Simulation summary

PBE0@PBE predicts that an isolated sheet of BiSbTe3 has a CBM depth below vacuum of 3.97 eV.